Computed values

HSE06-D3(BJ)//r2SCAN+rVV10 predicts that the etch reaction ZrF4(s) + 2 CH3CN(g) → ZrF4(CH3CN)2(g) of bulk solid ZrF4 [C2/c] (remark: only r2SCAN+rVV10 has a lab check's verdict) has an energy of the overall reaction per atom removed of 1.10 eV. ωB97M-V//r2SCAN+rVV10 gives the etch reaction ZrO2(s) + 4 CH3SH(g) → Zr(SCH3)4(g) + 2 H2O(g) of bulk solid ZrO2 [P21/c] (remark: only r2SCAN+rVV10 has a lab check's verdict) an energy of the overall reaction per atom removed of 3.83 eV. ωB97M-V//r2SCAN+rVV10 predicts that the etch reaction AlF3(s) + 2 H2O(g) → AlF(OH)2(g) + 2 HF(g) of bulk solid AlF3 [R-3c] (remark: only r2SCAN+rVV10 has a lab check's verdict) has an energy of the overall reaction per atom removed of 4.16 eV. ωB97M-V//r2SCAN+rVV10 predicts that the etch reaction ScF3(s) + CF3COOH(g) → ScF2(CF3COO)(g) + HF(g) of bulk solid ScF3 [Pm-3m] (remark: only r2SCAN+rVV10 has a lab check's verdict) has an energy of the overall reaction per atom removed of 3.44 eV.